First-principles data

* Sr₃ZrTi₂O₉ in P3̄m1, +1.5% biaxial strain in the (11-20) plane, other dimensions held: GLLB-SC calculated minimum direct band gap 4.543 eV